When the titanium zinc nitride Ti4Zn2N [Fd-3m] is calculated with phonons alone in r²SCAN, at 300 K, the electron mean free path λ at room temperature (r2SCAN, with any SOC correction) is 2.9 nm and the resistivity due to phonon scattering at room temperature, calculated with the r2SCAN functional and any correction for spin-orbit interaction is 165.53 μΩ-cm.
When Y3HfAs4 [Cmmm] is calculated with the Boltzmann equation for a metal (on r²SCAN's electron-phonon coupling, with PBEsol's spin-orbit correction), the electron mean free path λ at room temperature (r2SCAN, with any SOC correction) is 12.9 nm, the resistivity due to phonon scattering at room temperature, calculated with the r2SCAN functional and any correction for spin-orbit interaction is 19.86 μΩ-cm, the r2SCAN resistivity of a square wire of width 8 nm at room temperature, including any spin-orbit correction is 33.7 μΩ-cm, the electron momentum relaxation time at room temperature (Drude model) is 15.5 fs, the resistivity anisotropy ρ_max/ρ_min (r2SCAN, with any spin-orbit correction) is 1.13 and the ρ_ph(300 K) along the best-conducting direction (r2SCAN, SOC-corrected where applicable) is 18.44 μΩ-cm.
We ran an independent-particle absorption spectrum (r²SCAN, shifted to HSE06's gap) on Ruddlesden-Popper Ba2SnO4 [I4/mmm] (gap: HSE06, wavelength: 470, thickness: 500) and found that its theoretical optical absorption edge minus bandgap is 0.40 eV, its index of refraction at 470 nm is 2.00 and its birefringence value (Δn) at λ = 470 nm is 0.042.
We ran HSE06 with spin-orbit coupling on BiSb2Te3 [P-3m1] and found that its E_inv (HSE06, negative for inverted bands) is -0.46 eV, its SOC-included electronic gap at the HSE06 level is 0.00 eV and its topologically nontrivial band gap calculated with HSE06 is 0.00 eV.